Calculated properties

At the transition-state theory on optB88-vdW//r²SCAN+rVV10 level, H2 adsorbed on a full inhibitor layer of hexanethiol (bound by HexSH → C6H13* + S* + ½ H2; 2.6 per nm²) on clean (110) surface of molybdenum (supercell area of 1.54 nm²) (remark: r2SCAN+rVV10 missed its lab check on layers' densities and losses) shows an Arrhenius activation energy E$_{a}$,des for desorption of the intact molecule, T = 250 °C of 0.03 eV, a log10 of the molecular desorption rate constant in s⁻¹ at 150 °C of 12.0, a log10 of the molecular desorption rate constant in s⁻¹ at 250 °C of 12.1, a log10 of the molecular desorption rate constant in s⁻¹ at 350 °C of 12.1 and a log10 of the molecular desorption rate constant in s⁻¹ at 450 °C of 12.1.

At the rev-vdW-DF2 level, the band of the C-H stretch of CH3 bonded to N (one mode per cell) at the reacting site after the step O-H* + SiMe3(NMe2) → O-SiMe2(NMe2)* + CH4 on amorphous SiO$_{2}$ with a surface OH density of 4.1 nm⁻² (simulation cell of 1.5 nm²) (remark: such values missed their lab check in r2SCAN+rVV10; one small patch, and a learned potential made the glass; the product may have lower forms) shows a band position (harmonic approximation) of 2976 cm^-1.

At the B2GP-PLYP-D3(BJ)//ωB97X-D3(BJ) level, the gas-phase dissociative ionization e⁻ + MoCl4(PMe3)2 → MoCl4(PMe3) + PMe3⁺ + 2 e⁻ (remark: not checked against measurements) shows a thermodynamic energy threshold E$_{thr}$ at 0 K of 9.18 eV.

According to LAK on r²SCAN geometries, an O atom (neighbours Zn at 1.94 Å (which has 4 O), Zn at 1.94 Å (4 O), Zn at 2.02 Å (4 O), In at 2.22 Å (4 O); 2.97 Å from the defect) at an O vacancy (charge +1; the missing O was bonded to 1 In and 3 Zn; nearest metals In at 1.8 Å, Zn at 2.2 Å, Zn at 2.4 Å, Zn at 2.5 Å and Ga at 3.5 Å) in amorphous InGaZnO4 (cooled at 270 K/ps) (remark: not checked against measurements; a learned potential made the glass; it may ionize in a larger cell; this form is never the stable one in HSE06) has a Fermi contact coupling A$_{iso}$ of ¹⁷O of -95.0 MHz, a smallest-magnitude principal component of the oxygen-17 hyperfine interaction of -79.0 MHz, a ¹⁷O hyperfine principal value (intermediate in magnitude) of -79.0 MHz and a principal ¹⁷O hyperfine coupling constant of largest magnitude of -126 MHz.

At the ωB97M-V//ωB97X-D3(BJ) level, gaseous GeFBr (name: bromofluorogermylene) shows an ionization energy without geometry relaxation of 10.52 eV.

According to ωB97M-V//r²SCAN+rVV10, the reaction H* + H* → H2(g) (recombinative desorption) at two bonded surface atoms (Ga-H and N-H) on otherwise clean GaN(10-10), strained by −3.0% in its plane (1.24 nm² cell) (remark: r2SCAN+rVV10 missed its lab check on barriers) has an E$_{a}$ of 2.79 eV and a reverse barrier from the adsorbed products of 0.87 eV.

According to RPBE-D3//r²SCAN+rVV10, CO adsorbed on bare wurtzite ZnO(10-10) (coverage 0.75 per nm², intact) has an E$_{slab}$+ads − E$_{slab}$ − E$_{ads}$,free of -0.53 eV.

According to B2GP-PLYP-D3(BJ)//ωB97X-D3(BJ), the gas-phase dissociative electron attachment e⁻ + HfCp2Cl → HfCpCl⁻ + Cp (remark: not checked against measurements) has a thermodynamic energy threshold E$_{thr}$ at 0 K of 4.03 eV.

According to r²SCAN-D4//ωB97X-D3(BJ), the gas-phase ion-pair formation e⁻ + NEtMe2 → CH3N(CH2)CH2CH3⁺ + H⁻ + e⁻ (parent molecule: ethyldimethylamine) (remark: not checked against measurements) has a thermodynamic energy threshold E$_{thr}$ at 0 K of 8.54 eV.

According to ωB97M-V/C-PCM//B3LYP-D4, the aqueous oxidation of the Ge-Ge bond of Ge(SiH3)2(OH)-GeH3 (a cluster model of SiGe) by peracetic acid (3 additional explicit water molecules, 1 M etchant, single-step oxidation) (remark: this method missed its lab check; the change with temperature is unreliable; B3LYP-D4 and ωB97M-V disagree, so the saddle may be misplaced; probably too high, as this functional overestimates saddles with a long O-O bond; ωB97M-V's barriers for Ge and SiGe are far above those from measured etch rates) has a lg(k/s⁻¹) per bond from Eyring theory at 80 °C and c(etchant) = 1 mol/L of -8.4.

According to r²SCAN, the $\mathrm{Sn_{In}}$–$\mathrm{F_{i}}$ complex in cubic In$_{2}$O$_{3}$ (net charge 0, on the indium lattice site with 6 In–O bonds of 2.18 Å) (remark: such values missed their lab check, which had only other elements) has a defect-induced change in the 3d binding energy of one indium atom 2.0 Å from the center of the defect (initial-state model, relative to the perfect crystal) of 0.01 eV, a defect-induced change in the 3d binding energy of one indium atom 2.4 Å from the center of the defect (initial-state model, relative to the perfect crystal) of -0.06 eV, a defect-induced change in the 3d binding energy of one indium atom 3.4 Å from the center of the defect (initial-state model, relative to the perfect crystal) of 0.11 eV, a defect-induced change in the 3d binding energy of one indium atom 4.3 Å from the center of the defect (initial-state model, relative to the perfect crystal) of -0.13 eV and a defect-induced change in the 3d binding energy of one indium atom 5.6 Å from the center of the defect (initial-state model, relative to the perfect crystal) of -0.21 eV.

At the r²SCAN-D4//PBE0-D3(BJ) level, the gas-phase reaction SiCl3(NHiPr) → SiHCl3 + HN=CMe2 (remark: not checked against measurements) shows an enthalpy of reaction at 298 K of 155.5 kJ mol⁻¹.

According to PBE0-D3(BJ)//ωB97X-D3(BJ), the gas-phase dissociative ionization e⁻ + GeMeCl → GeMe⁺ + Cl + 2 e⁻ (remark: not checked against measurements) has a thermodynamic energy threshold E$_{thr}$ at 0 K of 11.17 eV.

According to scalar-relativistic r²SCAN, the Al–Zn pair (neutral atoms, isolated) (lowest-energy state found, ratio of the interatomic potential to the unscreened nuclear repulsion) (remark: not checked against measurements) has a Coulomb screening factor for atoms 0.5 Å apart of 0.0684, a Coulomb screening factor for atoms 0.6 Å apart of 0.0480, a Coulomb screening factor for atoms 0.7 Å apart of 0.0336, a Coulomb screening factor for atoms 0.8 Å apart of 0.0225, a Coulomb screening factor for atoms 0.9 Å apart of 0.0152 and a Coulomb screening factor for atoms 1 Å apart of 0.0106.

At the ωB97M-V//ωB97X-D3(BJ) level, gas-phase fragmentation of the WH$_{2}$F$_{3}$⁻ anion to WH$_{2}$F$_{2}$⁻ and atomic fluorine (remark: not checked against measurements; a ground state's spin is unsure; spin-contaminated) shows a dissociation energy at 0 K of 6.00 eV.

According to ωB97M-V//ωB97X-D3(BJ), gas-phase dissociative attachment (e + C$_{2}$F$_{3}$Br → CF$_{2}$⁻ + CFBr) (parent molecule: bromotrifluoroethylene) (remark: not checked against measurements) has a thermodynamic energy threshold E$_{thr}$ at 0 K of 3.35 eV.

At the r²SCAN+rVV10 level, an adatom of O on free-standing monolayer PdS2 (pentagonal) shows a thermodynamically stable charge state with the Fermi level at mid-gap of 0.00 e.

At the vdW-DF2 level, WCl$_{5}$/Ir(111), clean surface (non-dissociative adsorption, θ = 0.98 nm⁻²) shows a shortest interfacial W-Ir bond, adsorbate W to substrate Ir of 2.51 Å.

At the r²SCAN-D4/SMD//B3LYP-D4 with no outer waters level, the aqueous conversion of [B(C2H4NO2)(OH)2] (tetrahedral, singlet, ligand bound by 1 amine N and 1 carboxyl O) to [B(C2H5NO2)(OH)3] (tetrahedral, singlet, ligand bound by 1 carboxyl O, protonated at amine N) (balanced by liquid water; ligand, in any protonation state: glycinate) (remark: not checked against measurements) shows a ΔG°(25 °C) of 18.4 kJ mol⁻¹.

According to r²SCAN ΔSCF on r²SCAN+rVV10 geometries, an Al atom (bonded to 3 N of the surface) of reacted AlCl3 (split into Al (on N) and 3 × Cl (on Si)) on clean β-Si$_{3}$N$_{4}$(0001) surface (surface coverage 0.67 nm⁻²) (remark: not checked against measurements; the surface is metastable, as it has a lower form; other products may be lower) has an Al 2p3/2 XPS peak shift in binding energy, referenced to Al with 3 bonded Cl neighbours in AlCl$_{3}$ vapour of -1.93 eV, an initial-state Al 2p3/2 chemical shift referenced to Al bonded to 3 Cl atoms in the free AlCl$_{3}$ molecule of -0.27 eV and an Al 2p3/2 core-level shift minus its initial-state part, relative to Al bonded to 3 Cl in gas-phase AlCl$_{3}$ of -1.66 eV.

At the r²SCAN+rVV10 level, the band of the antisymmetric deformation of CH3 bonded to Ru and Si (the lower in wavenumber of 2 such; 2 modes per cell) at the reacting site before the step Cl* + SiMe3* → SiMe3Cl (earlier: SiMe3Cl dissociates at its bond to Cl) on pristine Ru(0001) slab (simulation cell of 1.0 nm²) (remark: not checked against measurements) shows an infrared intensity per cell for polarization perpendicular to the surface of 1.3 km/mol.

At the r²SCAN level, Co diffusing by the vacancy mechanism in TaN (No. 187) (occupying the N lattice site, associated with a missing N atom) shows a Bader charge on Co in the most stable configuration of -1.37 e, a μ(Co) in the lowest-energy state of 0.0 Bohr magnetons, a defect relaxation volume in the ground state of 9.6 Å³, a d$_{min}$(Co-N) in the lowest-energy configuration of 2.09 Å and a d$_{min}$(Co-Ta) in the lowest-energy configuration of 2.21 Å.

According to r²SCAN+rVV10, polar orthorhombic (Pca21) HfO2 with Yb on 6.25% of the cation sites and compensating vacancies on 1.56% of the O sites (stress-free, one quasi-random Hf30Yb2O63 cell, uniform polarization reversal with the polar and spacer layers swapping roles) (remark: another path to the same state is lower; 4f levels left out) has a transition-state volume per cation of 35.50 Å³ and a calculated energy band gap (at the transition state) of 4.03 eV.

At the r²SCAN level, the $\mathrm{B_{Si}}$–$\mathrm{F_{C}}$ complex in 4H-SiC (4H polytype, charge 0, on the C site with 4 Si at 1.89 Å and the Si site with 4 C at 1.89 to 1.90 Å, atom: Si with 1 F at 1.64 Å and 3 C at 1.83 to 1.85 Å, 1.6 Å from the defect) shows a ground-state q$_{Bader}$(Si) of 2.86 e and a Δq$_{Bader}$(Si) relative to the pristine bulk of 0.12 e.

At the LAK on r²SCAN geometries level, a Zn atom (bonded to 4 O; 2.38 Å from the defect) at interstitial H (charge -1; as a hydroxyl; nearest metals Zn at 2.3 Å, Zn at 2.4 Å, In at 2.7 Å, In at 2.7 Å and In at 3.1 Å) in amorphous 5:1:6 indium-gallium-zinc oxide (remark: such values missed their lab check; a learned potential made the glass; metals trap two of the electrons, and in HSE06 such forms are almost never as stable as charge +1; includes a lasting rearrangement of the glass) shows a ⁶⁷Zn C_Q of 19.1 MHz.

At the ωB97M-V//ωB97X-D3(BJ) level, gaseous Cu(OH) (name: hydroxocopper) shows a copper 4s content of the orbital containing the added electron in the relaxed negative ion of 70 %, an oxygen 2p content of the orbital containing the added electron in the relaxed negative ion of 9 %, a copper 3d content of the orbital containing the added electron in the relaxed negative ion of 5 %, a proportion of the added electron's orbital lying outside the occupied shells of the free atoms at the optimized anion geometry of 15 % and an RMS radius of the excess-electron orbital in the relaxed anion of 2.3 Å.

At the ωB97M-V without VV10//ωB97X-D3(BJ) level, gaseous Pt(CO)3(NH3) (name: amminetricarbonylplatinum) shows an electric dipole moment of 4.55 D.

At the LAK on r²SCAN geometries level, an In atom (bonded to 6 O at 2.08 to 2.46 Å) in amorphous 4:1:1 indium-gallium-zinc oxide (defect-free, melt-quenched sample 3) (remark: such values missed their lab check, which had only other elements; a learned potential made the glass) shows a quadrupole coupling constant C_Q of ¹¹⁵In of -113 MHz.

According to harmonic transition-state theory on r²SCAN+rVV10//rev-vdW-DF2, Ni(CH$_{2}$CHCH$_{2}$)(CH$_{2}$CHCH)* → Ni(CH$_{2}$CHCH$_{2}$)* + CH$_{2}$CHCH* on Ni(111) (remark: the same calculation in rev-vdW-DF2 missed its lab check on barriers; the saddle has no imaginary mode on a rigid slab) has a log10(k$_{f}$/s⁻¹) at 200 °C of 8.3, a log10(k$_{f}$/s⁻¹) at 300 °C of 8.9, a log10(k$_{f}$/s⁻¹) at 400 °C of 9.4 and a log10 of the reverse rate coefficient in s⁻¹ per surface site at 300 °C, for unit coverages of the reacting species of 12.1.

According to r²SCAN-D4//ωB97X-D3(BJ), the gas-phase dissociation TaCl3(OEt) → TaCl2(OEt) + Cl (remark: not checked against measurements) has a 0 K bond dissociation energy of 4.43 eV.

At the scalar-relativistic r²SCAN level, the P–Cu pair (neutral atoms, isolated) (lowest-energy electronic state found) shows an E$_{HOMO}$ at R = 1.1 Å of -5.49 eV, an E$_{HOMO}$ at R = 1.2 Å of -5.66 eV, an E$_{HOMO}$ at R = 1.3 Å of -5.80 eV, an E$_{HOMO}$ at R = 1.4 Å of -5.90 eV, an E$_{HOMO}$ at R = 1.5 Å of -5.84 eV and an E$_{HOMO}$ at R = 1.6 Å of -5.75 eV.

At the r²SCAN+rVV10 level, pseudomorphic Pd on Pt(110) (remark: this method missed its lab check on wetting; the program warned about an electronic state; the slab's magnetism may be an artefact) shows a subsurface burial energy of the first monolayer, per atom (negative if burial is favored) of 0.25 eV.